Simulation summary

| compound | space group | system | theory | result |
|---|---|---|---|---|
| K3HfBeP3 | Pmn21 | no spin | r2SCAN+rVV10 | mass density 3.30 g/cm3; crystal binding energy relative to isolated atoms 3.59 eV atom⁻¹ |
| BaHfB2O6 | No. 148 | - | GW (G₀W₀@r2SCAN) | calculated energy gap 7.74 eV |
| YI3(0001) slab | No. 148 | - | r2SCAN+D4 | VBM depth below vacuum 6.83 eV |
| CaSn(BO3)2 | R-3 | - | DD-r2SCANH with spin-orbit coupling | calculated energy gap 7.78 eV |
| Mg2Si(100) slab | No. 62 | - | RPBE | RPBE adsorption energy of Cl -1.83 eV |
| GaAs, doped with 10^18.7 cm⁻³ Be, grown at 900 °C with anion share 0 | - | - | HSE (33% exact exchange) defect energies in mass action | log₁₀ of the free-hole density nh in cm⁻³ 18.70; decimal logarithm of the compensation charge density in cm⁻³ 14.02; supersaturation (μ − μ_sat) -0.161 eV |
| CoHfP | No. 62 | - | DFT-PBEsol | total magnetic moment per atom 0.00 Bohr magnetons per atom |
| Hg2BeF6 | C2/c | - | r2SCAN+rVV10 | E_f -2.28 eV atom⁻¹ |